DFT results

- Bi5Se8 (F-43m), (001) surface, 6.0 Å film: r2SCAN+D4+SOC density of states within about 0.2 eV of the Fermi level 0.403 states/eV per atom
- USiS (1 0 0) (P4/nmm, no. 129), 9.3 Å thin film: LDA density of states within about 0.2 eV of the Fermi level 2.009 states/eV per atom, spin polarisation near the Fermi level 60.49 %, largest spin moment on one atom 1.722 μB
- Ti2WNi (1 1 0) (P4/mmm, no. 123), 10.9 Å thin film: LDA density of states within about 0.2 eV of the Fermi level 1.207 states/eV per atom
- NbMnFeAl (1 1 0) (F-43m, no. 216), 4.2 Å thin film: r2SCAN+SOC density of states within about 0.2 eV of the Fermi level 0.638 states/eV per atom, largest spin moment on one atom 3.097 μB, largest orbital moment on one atom, in size 0.045 μB
- TaNbCrRu (P4mm, no. 99): r²SCAN density of states within about 0.2 eV of the Fermi level 0.342 states/eV per atom, mean Fermi velocity 4.206 10⁵ m/s
- SrMgAl4 (P6/mmm, no. 191): r²SCAN density of states within about 0.2 eV of the Fermi level 0.473 states/eV per atom
- CoPt4Ni4 (1 0 0) (I4/mmm, no. 139), 4.0 Å thin film: r²SCAN density of states within about 0.2 eV of the Fermi level 0.900 states/eV per atom, spin polarisation near the Fermi level -64.96 %, largest spin moment on one atom 2.276 μB
- SrRh2Al2 (1 0 0) (P4/nmm, no. 129), 4.3 Å thin film: r²SCAN density of states within about 0.2 eV of the Fermi level 0.684 states/eV per atom
- RhO2 (1 1 1) (Pa-3, no. 205), 8.3 Å thin film: WC density of states within about 0.2 eV of the Fermi level 0.793 states/eV per atom
- Y2PdAuAl4 (0 1 0) (Amm2, no. 38), 8.7 Å thin film: HSE06 density of states within about 0.2 eV of the Fermi level 0.386 states/eV per atom
- fcc Ru (1 1 0), 8.0 Å thin film: AM05 density of states within about 0.2 eV of the Fermi level 1.185 states/eV per atom
- HfTiGe (0 0 1) (I4/mmm, no. 139), 7.4 Å thin film: WC density of states within about 0.2 eV of the Fermi level 1.102 states/eV per atom